{"formula": "the reaction Ru(chd)(CO)* → Ru(chd)* + CO* on Ru(10-11)", "case": "chd: 1,3-cyclohexadiene", "xc": "RPBE//rev-vdW-DF2", "remark": "this method puts whole depositions too far uphill", "ΔE_rxn (species adsorbed separately) [eV]": -0.16}
{"formula": "surface step CH2* + O* → CH* + OH* on the (110) face of tungsten", "xc": "rev-vdW-DF2", "remark": "not checked against measurements", "ΔE_rxn (species adsorbed separately) [eV]": 0.40}
{"formula": "glassy HfSiO4", "case": "reaction Hf-O + HCl → Hf-Cl + H-O of one molecule with one Hf-O bond, a single 1.95 Å bond, picked for its low product energy, between the attacked Hf (bound to 6 O) and the leaving O (bound to 2 Hf, bond angle 107°)", "xc": "rev-vdW-DF2 on r2SCAN+rVV10 geometries", "remark": "the same calculation in r2SCAN+rVV10 missed its lab check on reaction energies; a learned potential made the glass; other bonds change too; the search is unsure in glasses with a metal; the molecule splits at another bond first; the attacked bond doesn't fully break", "ΔrE relative to the infinitely separated molecule and glass, negative if exoergic [eV]": -1.14}
{"formula": "splitting of chemisorbed SiH3F into adsorbed SiH2F and a hydrogen adatom on Si-terminated TaSi2(10-12)", "xc": "r2SCAN+rVV10//rev-vdW-DF2", "remark": "not checked against measurements", "ΔE_rxn (species adsorbed separately) [eV]": -0.31}
{"formula": "bond scission of adsorbed CF3C(O)O that gives CF3CO* and O* on iridium (111)", "xc": "rev-vdW-DF2", "remark": "not checked against measurements", "ΔE_rxn (species adsorbed separately) [eV]": 0.32}
{"formula": "H-covered Si0.5Ge0.5(100)-(2×1) in which both atoms of every dimer carry one H each", "case": "reaction Ge-H* + SiMe3(NMe2) → Ge-SiMe3* + HNMe2 (SiMe3(NMe2) = (dimethylamino)trimethylsilane), in-plane cell area 1.22 nm²", "xc": "ωB97M-V//r2SCAN+rVV10", "remark": "not checked against measurements; one random arrangement of the alloy", "reaction energy from the separated reactants to the adsorbed products [eV]": -0.44, "E(separated products) − E(separated reactants) [eV]": -0.08, "reaction energy for desorption of the gaseous product [eV]": 0.35}
{"formula": "surface reaction SiI(ads) → I(ads) + Si(ads) on Cu(111)", "xc": "rev-vdW-DF2", "remark": "not checked against measurements", "ΔE_rxn (species adsorbed separately) [eV]": -0.29}
{"formula": "a-HfO2 with a surface OH coverage of 6.7 per nm²", "case": "reaction [C2H5O]* + HfCp(NMe2)3 → NMe2* + [C2H5O]Hf(C5H5)(NMe2)2 (HfCp(NMe2)3 = (cyclopentadienyl)tris(dimethylamido)hafnium) at a full inhibitor layer of ethanol (bound by EtOH + OH* → C2H5O* + H2O; 5.9 per nm²), less one molecule per cell,, in-plane cell area 1.19 nm²", "xc": "r2SCAN+rVV10", "remark": "not checked against measurements; in the adsorbed product the ligand only bridges to the surface; one patch of a glass that a learned potential made", "reaction energy from the separated reactants to the adsorbed products [eV]": 1.47}
{"formula": "bond scission of adsorbed MoOCl that gives MoCl* and O* on molybdenum (111)", "xc": "r2SCAN+rVV10//rev-vdW-DF2", "remark": "this method puts whole depositions too far uphill", "ΔE_rxn (species adsorbed separately) [eV]": 0.14}
{"formula": "a-TiO2 with a surface OH coverage of 4.1 per nm²", "case": "reaction O-[C3H9Si]* + Hf(NMe2)4 → O-Hf(NMe2)3* + [C3H9Si]NMe2 (Hf(NMe2)4 = tetrakis(dimethylamido)hafnium) at a full inhibitor layer of (dimethylamino)trimethylsilane (bound by SiMe3(NMe2) + H* → SiC3H9* + C2H7N; 3.4 per nm²), less one molecule per cell,, in-plane cell area 1.46 nm²", "xc": "optB88-vdW//r2SCAN+rVV10", "remark": "not checked against measurements; one patch of a glass that a learned potential made", "reaction energy from the separated reactants to the adsorbed products [eV]": -0.62, "E(separated products) − E(separated reactants) [eV]": -0.47}
{"formula": "the reaction IrCl(CO)* → Ir(CO)* + Cl* on Al/Ir-terminated IrAl(110)", "xc": "RPBE//rev-vdW-DF2", "remark": "this method puts whole depositions too far uphill", "ΔE_rxn (species adsorbed separately) [eV]": 0.34}
{"formula": "*AlI2 + *CoCl2 → *AlClI2 + *CoCl on the mixed Al/Co-terminated CoAl(110) surface", "xc": "rev-vdW-DF2", "remark": "this method puts whole depositions too far uphill; a bond is so stretched that an adsorbate may be little more than its pieces; an adsorbate has partly split; the program warned about an electronic state", "ΔE_rxn (species adsorbed separately) [eV]": -0.73}
{"formula": "scission of surface-bound CH3CH into surface-bound CH3 and CH on the Al termination of θ-CuAl2(001)", "xc": "RPBE//rev-vdW-DF2", "remark": "not checked against measurements", "ΔE_rxn (species adsorbed separately) [eV]": -0.19}
{"formula": "the reaction CH2C(C)O* → CHC(C)O* + H* on Rh(211)", "xc": "optB88-vdW//rev-vdW-DF2", "remark": "not checked against measurements", "ΔE_rxn (species adsorbed separately) [eV]": 0.13}
{"formula": "surface reaction Ti(CH3)2Cl2_ads + H_ads → Ti(CH3)Cl2_ads + CH4_ads on Al-terminated Al3Ti(110)", "xc": "optB88-vdW//rev-vdW-DF2", "remark": "this method puts whole depositions too far uphill", "ΔE_rxn (species adsorbed separately) [eV]": -0.20}
{"formula": "organosilicate glass (SiCOH) with CH3/Si = 1 (Si22C22O33H66 model)", "case": "reaction Si-O + NH3 → Si-NH2 + H-O of one molecule with one Si-O bond, at a typical Si–O–Si linkage of 148°, breaking bond 1.63 Å, target Si bonded to 3 O and 1 C, leaving O to 2 Si", "xc": "r2SCAN+rVV10", "remark": "this method missed its lab check on reaction energies; the glass is a bond-switching model", "ΔrE relative to the infinitely separated molecule and glass, negative if exoergic [eV]": 0.57}
{"formula": "dissociation of adsorbed CH3CHC into CH2CHC* and H* on Si-terminated t-MoSi2(112) (tetragonal)", "xc": "optB88-vdW//rev-vdW-DF2", "remark": "not checked against measurements; the surface itself rearranges", "ΔE_rxn (species adsorbed separately) [eV]": -0.50}
{"formula": "a-SiO2 with a surface OH coverage of 4.1 per nm²", "case": "reaction [C2H2N3]* + Ru(EtCp)2 → EtCp* + [C2H2N3]Ru(EtCp) (Ru(EtCp)2 = bis(ethylcyclopentadienyl)ruthenium) at a full inhibitor layer of 1,2,4-triazole (bound by triazole + OH* → C2H2N3* + H2O; 3.4 per nm²), less one molecule per cell,, in-plane cell area 1.45 nm²", "xc": "optB88-vdW//r2SCAN+rVV10", "remark": "not checked against measurements; one patch of a glass that a learned potential made; the by-product is still bonded; the slab has a lower form", "energy change on going from the separated reactants to an intermediate that retains the by-product [eV]": 0.90}
{"formula": "otherwise clean silicon (001)-(2×1) surface", "case": "reaction SH* → S* + H* (decomposition of an adsorbed fragment; the group's H moves to a surface Si atom that is two bonds from its site, and its S atom bonds to a surface Si atom that is two bonds from its site) at the two atoms of one dimer (Si-SH and Si-H), in-plane supercell area 2.36 nm²", "xc": "rev-vdW-DF2//r2SCAN+rVV10", "remark": "not checked against measurements", "reaction energy to the product, at the best site found [eV]": -0.53}
{"formula": "splitting of chemisorbed SiClF2 into adsorbed SiClF and a fluorine adatom on Si-terminated C54-type TiSi2(111)", "xc": "rev-vdW-DF2", "remark": "not checked against measurements", "ΔE_rxn (species adsorbed separately) [eV]": 0.40}
{"formula": "a-Al2O3 with a surface OH coverage of 7.2 per nm²", "case": "reaction O-H* + MoO2Cl2 → O-MoO2Cl* + HCl at a full inhibitor layer of butylamine (bound by BuNH2 + OH* → C4H10N* + H2O; 3.6 per nm²), in-plane cell area 1.11 nm²", "xc": "ωB97M-V//r2SCAN+rVV10", "remark": "not checked against measurements; one patch of a glass that a learned potential made; the slab has a lower form", "reaction energy from the separated reactants to the adsorbed products [eV]": -0.48}
{"formula": "clean AlN(11-20)", "case": "reaction Zn (adatom) + Al (top layer) → Zn (top layer) + Al (adatom) (an adatom's exchange into the top layer), 1.07 nm² cell", "xc": "ωB97M-V//r2SCAN+rVV10", "remark": "not checked against measurements", "reaction energy, E(products) − E(reactants) [eV]": 2.43, "reaction energy to the product, at the best site found [eV]": 1.88}
{"formula": "surface reaction SiIN(C(CH3)(NCH3))(CH3)(ads) → SiN(C(CH3)(NCH3))(CH3)(ads) + I(ads) on NiSi(111) (Ni/Si termination)", "xc": "RPBE//rev-vdW-DF2", "remark": "not checked against measurements", "ΔE_rxn (species adsorbed separately) [eV]": -1.01}
{"formula": "Cu2O(100) with 5.6 bridging OH per nm² (a model of copper's native oxide)", "case": "reaction O-H* + HfCp(NMe2)3 → O-Hf(C5H5)(NMe2)2* + HNMe2 (HfCp(NMe2)3 = (cyclopentadienyl)tris(dimethylamido)hafnium), 1.43 nm² cell", "xc": "HSE06-D3(BJ)//r2SCAN+rVV10", "remark": "not checked against measurements", "reaction energy from the separated reactants to the adsorbed products [eV]": -1.86, "E(separated products) − E(separated reactants) [eV]": -1.78, "reaction energy for desorption of the gaseous product [eV]": 0.09}
{"formula": "otherwise clean Ge(001) surface in its 2×1 reconstruction under +1.5% in-plane strain", "case": "reaction BH2* → BH* + H* (decomposition of an adsorbed fragment; the group's H moves to a surface Ge atom that is three or more bonds from its site, and its B atom bonds to a surface Ge atom that is bonded to its site) at the two atoms of one dimer (Ge-BH2 and Ge-H), in-plane supercell area 2.64 nm²", "xc": "HSE06-D3(BJ)//r2SCAN+rVV10", "remark": "not checked against measurements; the surface rearranged as it relaxed", "reaction energy, E(products) − E(reactants) [eV]": 0.59, "reaction energy to the product, at the best site found [eV]": 0.19}
{"formula": "dissociation of adsorbed SiHI2 into adsorbed SiHI and I on the Co/Si-terminated CoSi(100) surface", "xc": "optB88-vdW//rev-vdW-DF2", "remark": "not checked against measurements; a bond is so stretched that an adsorbate may be little more than its pieces", "ΔE_rxn (species adsorbed separately) [eV]": -0.03}
{"formula": "elementary step *SiHN(C(CH3)(NCH(CH3)2))(CH(CH3)2) → *SiH + *iPr-amd on the Si termination of CoSi2(111)", "case": "iPr-amd: N,N'-diisopropylacetamidinate", "xc": "optB88-vdW//rev-vdW-DF2", "remark": "not checked against measurements", "ΔE_rxn (species adsorbed separately) [eV]": 0.09}